ordered Hg0.45Cd0.45Zn0.1Te0.2S0.8 [P2]; r2SCAN+rVV10; calculated electronic band gap: 0.5 eV
zinc metaborate [I-4]; r2SCAN+U; magnetic moment per atom: 0.0 μB per atom
ZrZnSb2 [Pmmn]; r²SCAN; G-modulus: 49 GPa; elastic modulus: 124 GPa
LiAlZr6I12 [R-3]; r2SCAN+rVV10; mean atomic volume: 32 Å³ per atom
ordered MnTe0.0625S0.9375 [I-43m]; HSE; mass density: 3.41 g/cm3; energy relative to competing phases: 10 meV/atom
AcNi5 [P6/mmm]; r²SCAN; transport spin polarization (negative if minority spins dominate): 8 %; smallest unscreened plasma frequency for any polarisation direction: 3.70 eV; plasma frequency maximized over polarization directions: 4.32 eV; resistivity–mean free path product: 12.5 10⁻¹⁶ Ω m²; resistivity–mean free path product along the most favorable axis: 10.0 10⁻¹⁶ Ω m²; resistivity–mean free path product along the least favorable axis: 14.3 10⁻¹⁶ Ω m²
Li4(C2)(CN2) [P4/mmm]; r²SCAN; mass density: 1.39 g/cm3; energy relative to competing phases: 47 meV/atom; cohesive energy per atom: 4.72 eV atom⁻¹
V4HgC2 [P-3m1]; r²SCAN (remark: the magnetic order is undecided); magnetic moment per atom: 0.1 μB per atom
hafnium disulfide [P6_3mc]; G₀W₀@r2SCAN (with r2SCAN's spin-orbit coupling added); calculated minimum direct band gap (G0W0+SOC): 3.20 eV; calculated G0W0+SOC direct–fundamental gap difference: 0.77 eV
TaCoSi [F-43m]; r2SCANh; magnetic moment per atom: 0.0 μB per atom
ordered In0.2Al0.8N [P2_1]; HSE; magnetic moment per atom: 0.0 μB per atom
zirconium diarsenide [Pnma]; GGA-PBEsol; mass density: 7.17 g/cm3; energy relative to competing phases: -110 meV/atom; Fermi-level density of states: 0.12 per eV per atom
Sc3SiB6 [Imma]; r²SCAN; calculated electronic band gap: 0.0 eV
Na2Zn11S12 [P-3m1]; HSE; calculated electronic band gap: 3.2 eV
rhombohedral antimony selenide; G₀W₀@r2SCAN (with r2SCAN's spin-orbit coupling added); calculated minimum direct band gap (G0W0+SOC): 0.21 eV; calculated G0W0+SOC direct–fundamental gap difference: 0.00 eV
TiSi39C40 [Pm], (010) slab; r²SCAN; r2SCAN energy change on adsorption of CH4 without dissociation: -0.37 eV
ScRhV2O8 [C2/m]; r2SCAN+U; calculated lowest direct bandgap: 1.93 eV
LaZnPO [P4/nmm]; r2SCAN+rVV10; enthalpy of formation: -2.1 eV atom⁻¹
Cu24Al7Te [Pm-3m]; r²SCAN; enthalpy of formation: -0.1 eV atom⁻¹
ordered W0.5Mo0.5Si2 [P4/mmm], H_i; r²SCAN; binding energy (BE) of one additional H atom: -1.37 eV; lattice volume expansion due to a single hydrogen interstitial: 3.1 Å³; ΔM_tot of the cell on adding one H atom: 0.00 Bohr magnetons
La8Pb5Sb [I-4]; r2SCAN+rVV10; elongation of the Wulff shape: 1; degree of flatness of the equilibrium particle shape: 1; average surface energy of the equilibrium crystal shape: 1.04 J m⁻²; E_f of a 5 nm nanoparticle: -0.651 eV atom⁻¹; ECS sphericity: 0.98
CaMg9Si10As20 [I-4]; r²SCAN; enthalpy of formation: -0.4 eV atom⁻¹
Pd2CuAg [P4/mmm], (001) slab, sites: 1; RPA, on RPBE's structures; oxygen adsorption energy in the random phase approximation: 1.08 eV; E_ads^RPA(OH): 0.34 eV; atomic oxygen adsorption energy minus OH adsorption energy within the random-phase approximation (RPA): 0.74 eV
CeZr3C2N2 [R-3m]; r²SCAN; G-modulus: 150 GPa; elastic modulus: 361 GPa
SrCa3 [Pm-3m]; GGA-PBEsol; mean atomic volume: 43 Å³ per atom
Y3Sc2Ga3O12 [Ia-3d]; r²SCAN; G-modulus: 82 GPa; elastic modulus: 210 GPa [lab value: Y3Sc2Ga3O12 (garnet, Ia-3d): Young's modulus = 218 GPa (single crystal, Nd,Cr-doped laser crystal)]
MgNi3B [Pm-3m], (110) surface; r2SCAN+rVV10; surface energy: 2.3 J m⁻²
Rb4Hf2B7N7F12 [P-3]; r²SCAN; mass density: 3.71 g/cm3; energy relative to competing phases: 29 meV/atom; cohesive energy per atom: 5.88 eV atom⁻¹
Ag16Ga8AlB7O32 [I-4]; r2SCANh; calculated Eg^SOC: 1.75 eV; mass density: 6.61 g/cm3; energy relative to competing phases: 73 meV/atom
ordered InTe0.5S0.5 [R3m]; HSE; calculated electronic band gap: 1.1 eV
gallium fluoride [R-3c]; HSE; calculated electronic band gap: 7.8 eV [lab value: band gap = 9.8 eV]
HgZn3S4 [Pmn21]; r²SCAN; magnetic moment per atom: 0.0 μB per atom